CsCl-type OsSi: calculated and measured properties

Density. Measurements give 13.98 g/cm³ (CsCl type). Calculations give 14.57 g/cm³ with LDA, 14.29 g/cm³ with PBEsol, 14.33 g/cm³ with r2SCAN, 14.41 g/cm³ with r2SCAN+rVV10 and 14 g/cm³ with PBE.

Lattice constant a. In the lab it is 2.963 Å (CsCl type) and 2.96 Å (B2). Calculations give 2.961 Å with PBE, 2.935 Å with r2SCAN and 2.938 Å with PBEsol.